compound & space group & theory & formation enthalpy [eV per atom] \\
\hline
SrAuZn2In & Imm2 & r2SCAN & -0.5 \\
In$_3$S$_4$ & Fd$\bar{3}$m, cubic & r2SCAN & -0.7 \\
AlPt$_4$Sc$_2$Ge & Amm2, orthorhombic & r2SCAN & -1.1 \\
C$_{38}$H$_{16}$Cl$_8$O$_4$S$_4$ & P$\bar{1}$, triclinic & r2SCAN+rVV10 & -0.1 \\
Cs2BaSnO4 & I-4 & r2SCAN+rVV10 & -2.0 \\
AgCuRuO4 & Imma & r2SCAN+U & -0.8 \\
SnTiSe$_2$ & R$\bar{3}$m, rhombohedral & r2SCAN & -0.9 \\
GaAu$_3$Ba & P4/nmm, tetragonal & r2SCAN & -0.6 \\
MoNp$_3$K$_4$O$_{12}$ & Im$\bar{3}$m, cubic & r2SCAN & -2.8 \\
SrAgNpTe3 & P21/m & r2SCAN+rVV10 & -1.3 \\
Y2Fe3Si5 & P4/mnc & r2SCAN & -0.6 \\
MnZn$_2$CsI$_8$ & R$\bar{3}$, rhombohedral & r2SCAN+U+rVV10 & -0.8 \\
ThSrBa$_2$Te$_7$ & Imm2, orthorhombic & r2SCAN+rVV10 & -1.5 \\
RuMg$_4$Y$_5$ & P4/mmm, tetragonal & r2SCAN & -0.2 \\
NpCu$_2$K$_2$Se$_4$ & C2/m, monoclinic & r2SCAN+rVV10 & -1.2 \\
Al$_5$CuPo$_8$ & C2, monoclinic & r2SCAN+rVV10 & -0.2 \\
Cs2WSe4 & Pnma & r2SCAN+rVV10 & -1.0 \\
NaCu3VS4 & P-43m & r2SCAN & -0.8 \\
PuAgRb$_2$Cl$_6$ & I4/m, tetragonal & r2SCAN+rVV10 & -2.1 \\
ZnIr$_3$Rh$_4$ & C2/m, monoclinic & r2SCAN & -0.1 \\
AlGaCa & Pnma, orthorhombic & r2SCAN & -0.5 \\
Pa2OsSi2 & Immm & r2SCAN & -0.7 \\
Th$_4$Sb$_3$N$_4$ & Amm2, orthorhombic & r2SCAN & -1.6 \\
Mg3Ag13 & P4mm & r2SCAN & -0.1 \\
SrGe$_2$S$_5$ & Fd$\bar{3}$m, cubic & r2SCAN+rVV10 & -0.9 \\
NbFe4Ir & F-43m & r2SCAN & -0.1 \\
Zn$_8$Cu$_4$Zr & I4/mmm, tetragonal & r2SCAN & -0.2 \\
Sc2Cu4Ga3Al & P-4m2 & r2SCAN & -0.4 \\
In$_4$AgMg$_3$ & C2/m, monoclinic & r2SCAN & 0.0 \\
In$_2$AgCa$_6$ & P$\bar{3}$m1, trigonal & r2SCAN & -0.4 \\
Ga$_3$Cu$_2$Y$_2$ & C2/m, monoclinic & r2SCAN & -0.5 \\
RbLuCuS3 & Cmcm & r2SCAN & -1.5 \\